First-principles data

Crystal & Space group & Case & Method & Result \\
\hline
BaAu$_{2}$GaSi & Cmme, no. 67 & Ag substitutional on Au (4-fold site), 1 in 12 & r2SCAN & a-axis length 6.454 Å; b lattice parameter 6.469 Å; c 10.52 Å; average nearest-neighbor distance at the 4-coordinate dopant site 2.712 Å; atomic volume change ΔΩ/Ω$_{0}$ 0.122 % \\
MgSc$_{2}$ZrO & P4/mmm, no. 123 & - & r2SCAN & a-axis length 4.436 Å; c 4.558 Å \\
cesium tribromide & Pnma, no. 62 & - & HSE06 & a-axis length 10.34 Å; b lattice parameter 6.807 Å; c 9.695 Å \\
Nb$_{4}$Al$_{3}$ & Cmmm, no. 65 & Sn substitutional on Al, 1 in 12 & r2SCAN & a-axis length 5.202 Å; b lattice parameter 9.047 Å; c 5.042 Å; average nearest-neighbor distance at the 12-coordinate dopant site 2.876 Å; atomic volume change ΔΩ/Ω$_{0}$ 1.206 % \\